Q: What does r²SCAN+U shifted to the HSE06 gap give for Ge2VO6 in P21/c?
A: The computed onset above band gap is 0.14 eV, the onset of direct absorption at 10 per μm is 4.68 eV, the direct absorption at 589 nm is 0.00 per μm and the efficiency of an ideal solar cell 0.5 μm thick by direct absorption is 6.5 %.